Computed values

r²SCAN with spin-orbit coupling run on Pm2GeBr2 (#166) finished: peak power factor with electrons at 600 K for 10 fs = 48.4 μW/(cm K²), peak power factor with holes at 600 K for 10 fs = 44.0 μW/(cm K²), peak power factor with holes at 600 K for 10 fs along the best axis = 66.2 μW/(cm K²), conductivity mass with 10²⁰ holes per cm³ at 600 K = 1.37 mₑ
r²SCAN, of the electrons alone, at long wavelengths run on RaHfS3 (#140) finished: refractive index = 2.776, birefringence = 0.016
PBEsol run on Th2MgTe (#225) finished: formation energy = -0.3 eV per atom
r2SCAN run on TaNbN2F2 (Pmm2) finished: net magnetic moment = 0.0 μB per atom